According to PBEsol+DMFT, TaNb2Au6 (R-3m) has a largest screened d-shell local moment in the paramagnetic phase of 0.121 Bohr magnetons, a largest instantaneous d-shell magnetic moment of 1.766 Bohr magnetons and a quasiparticle mass enhancement factor m*/m$_{b}$ of 1.083.
At the hybrid DFT (HSE06) level, Cs$_{2}$Pd$_{3}$Se$_{4}$ (Fmmm) shows a calculated band gap of 1.83 eV.
At the SevenNet-l3i5 (machine-learned potential) level, RhPt2Al2 (P-3m1) shows a volume of 15.6 Å³ per atom.
According to DFT-PBEsol, CdIn$_{2}$GeO$_{6}$ (R3) has an isotropic shear modulus μ (Hill approximation) of 57.82 GPa, a VRH Young's modulus of 155.1 GPa, an elastic modulus C$_{11}$ of 284.3 GPa, an elastic modulus C$_{12}$ of 154.8 GPa and an elastic modulus C$_{13}$ of 101.8 GPa.
At the rVV10 level, AgNCO (Cmcm) (-2% biaxial strain parallel to (100)) (remark: without LO-TO splitting) shows an ω$_{max}$(Γ) of 2092 1/cm.
At the DFT-PBEsol level, Cu$_{2}$SiS$_{3}$ (Cmc2$_{1}$) (+0.75% biaxial strain parallel to (010)) shows an energy relative to the unstrained structure of 0.986 meV per atom and a mean in-plane stress (negative in compression) of 1.230 GPa.
According to DFT-PBEsol, Cs$_{3}$TaS$_{2}$Se$_{2}$ (Fmm2) (+2% biaxial strain parallel to (001)) has a volume of 38.7 Å³ per atom.
At the MACE-MPA-0 (machine-learned potential) level, PtPdSi4 (P4/mmm) shows a volume of 16.5 Å³ per atom.